| formula | symmetry | method | volume [Å³ per atom] |
|---|---|---|---|
| RePt3 | I4/mmm | DFT (LDA) | 14.5 |
| CsGaSe2 | C2/c | DFT (LDA) | 31.5 |